{"formula": "Cl substituting for Al at the coincidence interface of Al-terminated θ-CuAl2(001) with Ti(0001)", "case": "one solute atom per 1.08 nm², matched at 3:15 surface cells, rotated by 15°, Ti strained by 0.1% and -3.6%", "xc": "DFT (r2SCAN)", "remark": "not checked against measurements; an idealized interface, with no sites tried inside the Ti; the partner has distorted; the host has moments that may be an artifact; the interface was relaxed in a higher electronic state; the conductor would break within itself first", "free-surface segregation energy from a substitutional site in bulk CuAl2 (negative if bound) (solute on the Ti fracture surface) [eV]": -4.03}